- 1T-VSe₂ [No. 164], substitutional Te impurity at the Se site (Te_Se), 1 in 18: rVV10 average DOS within approximately ±0.4 eV of the Fermi level 0.708 states/eV per atom, spin polarization ratio near the Fermi energy 10.47 %, total magnetic moment per cell 3.322 μ_B, maximum local spin moment 0.944 μ_B
- hexagonal Pt₂Si₃ [No. 194], substitutional Bi impurity at the Si site (Bi_Si) (6-fold site), 16.7% Bi: mBEEF average DOS within approximately ±0.4 eV of the Fermi level 0.363 states/eV per atom
- monoclinic VSn₃S₆Se₂ [No. 10], substitutional Ga impurity at the Sn site (Ga_Sn) (site 2 of 3), 1 in 6: rVV10 average DOS within approximately ±0.4 eV of the Fermi level 0.411 states/eV per atom, spin polarization ratio near the Fermi energy 38.33 %, total magnetic moment per cell 0.904 μ_B, maximum local spin moment 0.662 μ_B
- WAl3 [C2/m]: PBEsol average DOS within approximately ±0.4 eV of the Fermi level 0.179 states/eV per atom
- monoclinic Pd₆ZnIn₅ [No. 12], substitutional Ag impurity at the Pd site (Ag_Pd) (next to 7 In, 6 Pd and 1 Zn), 1 in 12: PBEsol average DOS within approximately ±0.4 eV of the Fermi level 0.325 states/eV per atom
- monoclinic ordered Sn₀.₄Si₀.₂Ge₀.₄ [No. 8], substitutional P impurity at the Ge site (P_Ge) (next to 1 Ge, 1 Si and 2 Sn), 25% P: TM average DOS within approximately ±0.4 eV of the Fermi level 0.268 states/eV per atom
- tetragonal La₈Ge₅Bi [No. 82], substitutional Ga impurity at the Ge site (Ga_Ge) (site 1 of 2), 1 in 10: r2SCAN+SOC average DOS within approximately ±0.4 eV of the Fermi level 0.587 states/eV per atom
- hexagonal CaRh₃GaGe [No. 187], substitutional Li impurity at the Ga site (Li_Ga), 1 in 6: HSEsol average DOS within approximately ±0.4 eV of the Fermi level 0.338 states/eV per atom
- orthorhombic Ti₂MoC₃ [No. 62]: r2SCAN average DOS within approximately ±0.4 eV of the Fermi level 0.330 states/eV per atom
- In8N5As3 [P3m1], neutral N vacancy (site 1 of 5), 48-atom cell: r2SCAN average DOS within approximately ±0.4 eV of the Fermi level 0.138 states/eV per atom
- Ti2Si3 [P63/mmc], W substituting for Ti, 1 in 16: r2SCAN average DOS within approximately ±0.4 eV of the Fermi level 0.518 states/eV per atom
- Y2Cu4AlGe3 [C222]: LDA average DOS within approximately ±0.4 eV of the Fermi level 0.319 states/eV per atom
- hexagonal ZrNb₃N₄ [No. 187], neutral Zr on the Nb site (Zr_Nb) (site 1 of 2), 32-atom cell: PBEsol average DOS within approximately ±0.4 eV of the Fermi level 0.273 states/eV per atom
- tetragonal Ru₃GeSi₂ [No. 123]: OFR2 average DOS within approximately ±0.4 eV of the Fermi level 0.171 states/eV per atom
- orthorhombic Hf₃PdNiSi₃ [No. 38], neutral Pd on the Hf site (Pd_Hf) (next to 6 Hf, 4 Pd and 5 Si), 48-atom cell: HSE06 average DOS within approximately ±0.4 eV of the Fermi level 0.317 states/eV per atom
- tetragonal Nb₃B₂ [No. 127], substitutional S impurity at the B site (S_B), 1 in 12: HISS average DOS within approximately ±0.4 eV of the Fermi level 0.215 states/eV per atom